DFT results

crystal & case & theory & remark & electronic reaction energy [eV] & reaction free energy with each gas at 1 bar (200 °C) [eV] & reaction free energy with each gas at 1 bar (300 °C) [eV] & reaction free energy with each gas at 1 bar (400 °C) [eV] \\
\hline
reaction Ru(CH2CHCHCH2)(PhEt)(g) + 5 H2(g) → Ru(s) + PhEt(g) + 4 CH4(g) & PhEt: ethylbenzene & rev-vdW-DF2 & this method missed its lab check, putting depositions too far uphill & -5.58 & -4.65 & -4.61 & -4.55 \\